Simulation summary

HISS predicts that substitutional titanium (Ti_Hf) near the interface in an amorphous HfO2-on-SiO2 stack, both layers amorphous (a-HfO2 side, 0.4 Å from interface 2, site with 7 O nearest neighbors) (remark: one site in one model; the glass itself may hold the carrier; includes a wider rearrangement of the stack; not converged with the cell's size; the same calculation in HSE06 missed its lab check) has an Et − Ev (-3/-4), a-HfO2 of 5.76 eV.

LAK on r²SCAN geometries gives an O atom (of a hydroxyl; neighbours Ga at 1.86 Å (which has 4 O), In at 2.13 Å (5 O); H at 0.973 Å; 0.97 Å from the defect) at interstitial H (charge +1; as a hydroxyl; nearest metals Ga at 2.3 Å, Zn at 2.7 Å, In at 2.7 Å, Ga at 2.9 Å and In at 2.9 Å) in amorphous oxide with a metal composition of In:Ga:Zn = 1:3:2 (remark: such values missed their lab check; a learned potential made the glass) a ¹⁷O QCC (C_Q) of 7.11 MHz and a η (EFG) of 0.87.

DFT-r2SCAN gives substitutional F (F_Ti) in the off-centre configuration in TiAl3 (I4/mmm) (TiAl3 prototype, Pearson symbol tI8) (remark: not checked against measurements) a formation energy relative to the most stable F site in the extreme Al-rich limit, where a native defect has zero formation energy of 0.00 eV, a formation energy relative to the most stable F site in the extreme Ti-rich limit, where a native defect has zero formation energy of 0.89 eV and a formation energy relative to the most stable F site, at the midpoint of the chemical potential range of 0.00 eV.

optB88-vdW//rev-vdW-DF2 predicts that SiHF* dissociation to SiF* + H* on the Ti5Si3(0001) surface exposing both Si and Ti (remark: not checked against measurements; the program warned about an electronic state) has an energy of reaction with all species adsorbed separately of -0.56 eV.

DFT-HSE06 gives a near-interface hydrogen interstitial in SiO2/4H-SiC(1-100) (0.1 Å into the 4H-SiC from interface 1, bonded to 1 O at charge +1, bonded to 1 O at charge -1) (remark: one site in one model; its depth differs with its charge) a total spin moment in charge state +1 of 0.00 Bohr magnetons, a shortest interatomic distance from the H atom to a bonded neighbour, O, charge state +1 of 1.042 Å and an intrinsic atomic orbital charge, H atom, q = +1 of 0.40 e.

PBEsol ΔSCF on r²SCAN+rVV10 geometries predicts that a C atom (in C8H13Pt; bonded to H, 2 C and Pt; one of 2 alike) of the adsorbed product of the step Pt(MeCp)Me3 → Pt(MeCp)Me2* + Me* on adsorbate-free Ir(111) (surface coverage 0.98 nm⁻²) (remark: its lab check passed, but had no case like this; the product may have lower forms) has an EB(C 1s) (EF = 0, calibrated to one experimental line) of 284.16 eV.

r²SCAN-D4//ωB97X-D3(BJ) predicts that the gas-phase ligand exchange SiBr4 + Al(CH3)3 → SiBr3CH3 + Al(CH3)2Br (remark: not checked against measurements) has an enthalpy of the singlet transition state relative to the separated reactants at 298 K of 73.5 kJ mol⁻¹.

B2GP-PLYP-D3(BJ)//ωB97X-D3(BJ) predicts that the gas-phase dissociative electron attachment e⁻ + InEtCl2 → InEtCl + Cl⁻ (remark: not checked against measurements) has a thermochemical threshold Eth(0 K) of 0.32 eV.

rev-vdW-DF2 gives an interstitial O atom beneath the tetragonal WSi2(112) surface with Si termination (least tightly bound of 4 adsorbed O per cell (4.8 per nm²), incorporated at its most favorable site 2.15 to 4.3 Å into the slab, with the others kept on the surface) a lowest of the three O normal-mode frequencies in a rigid host of 443 cm^-1, a frequency ν of the second stiffest of the three localized O modes with the host held fixed of 483 cm^-1 and a wavenumber ν̃ of the highest of three localised oxygen vibrations in a static lattice of 635 cm^-1.

r²SCAN+rVV10//rev-vdW-DF2 predicts that the elementary step cyclo[CH(O)CHCH2CH2CHCH]* + O* -> cyclo[CH(O)CHCH2CHCHCH]* + OH* on the Rh(211) surface (remark: not checked against measurements; the slab's lower magnetic state isn't used) has an energy of reaction with all species adsorbed separately of -0.74 eV.

transition-state theory on r²SCAN+rVV10 predicts that the reaction MoCl5 → MoCl4* + Cl* at a full inhibitor layer of butylamine (bound by BuNH2 → C4H10N* + ½ H2; 6.1 per nm²), less one molecule per cell, on clean tungsten (110) surface (surface cell area 1.48 nm², p = 10 Pa) (remark: not checked against measurements; from a constrained structure, not a true saddle; other bonds change too; the adsorbed precursor is ionized, so this holds only at about one per cell; the inhibitors move aside, over an unknown barrier; the top may be a constrained point on the way into the layer; with estimated vibrations) has a log10 of the site-normalized net reaction rate in s⁻¹ at 250 °C, with competing channels neglected of 2.8, a log10 of the site-normalized net reaction rate in s⁻¹ at 400 °C, with competing channels neglected of 4.0 and a log10 of the site-normalized net reaction rate in s⁻¹ at 550 °C, with competing channels neglected of 3.7.

RPBE on r²SCAN geometries gives Hf on Sc's site at the coherent twin boundary on (111) in Al3Sc (Pm-3m) (remark: not checked against measurements; the reference site may not be converged) a ΔE_seg (site adjacent to the fault plane, nearest position, negative = segregation favored) of 0.053 eV and a ΔE_seg (most favorable site near the fault, negative = segregation favored) of 0.040 eV.

HSE06 ΔSCF on r²SCAN+rVV10 geometries gives a surface O atom (bonded to Si, and to Si of the adsorbate; 0.4 Å below the adsorbate-free surface's top heavy atom) beside the adsorbed product of the step O-H* + Si2H6 → O-SiH3* + SiH4 on a-SiO2 (4.1 OH/nm²) (surface coverage 0.69 nm⁻²) (remark: its lab check passed, but had no case like this; one small patch, and a learned potential made the glass; the surface is metastable, as it has a lower form; the product may have lower forms) an O 1s core-electron binding energy (CEBE) from the adsorbate-free substrate's vacuum level on a scale anchored to one measured line of 538.03 eV and an oxygen 1s core-electron binding energy shift (ΔCEBE) from the same level in the substrate of -0.14 eV.

PBEsol on r²SCAN+rVV10 geometries predicts that an unsupported 8-cation-layer ZrO2 (011) slab cleaved from the centrosymmetric orthorhombic Pbcn phase (Miller indices referred to a 5.0 × 5.6 × 5.2 Å cell, 3 H2O adsorbed per 38 Å² surface cell on each side) (remark: not checked against measurements) has a parent-crystal ΔE vs. bulk monoclinic (P21/c) of 159.5 meV per cation.

DD-RSH-CAM gives interstitial N in wurtzite CdS (P63mc) a shortest N–S bond length, q = +2 of 1.67 Å, a shortest N–S bond length, q = +1 of 1.55 Å, a shortest N–S bond length, q = 0 of 1.65 Å and a shortest N–S bond length, q = -1 of 1.72 Å.

r²SCAN+rVV10 gives one HCl molecule in amorphous organosilicate dielectric (SiCOH) with a CH2 bridge fraction of 0.25 (model composition Si32C16O48H32) (in the ring of 9 Si, 3 C and 6 O forming one cell's limiting constriction, whose centre lies 0.81 Å from the nearest atom of the undistorted network, shortest contact 1.61 Å for H···O) (remark: the glass is a bond-switching model; the top is approximate, as no saddle converged) a length of the diffusive jump over the energy barrier of 6.9 Å, a maximum net host-atom displacement Δr_max for the jump of 0.2 Å, a diffusion barrier of that individual hop from its less stable site, with coarser settings of 1.42 eV and a single-hop migration barrier from the deeper site (coarser settings) of 1.52 eV.